First-principles data

NdNb2Al4 (I4/mmm) by HISS → magnetic moment 0.5 μB per atom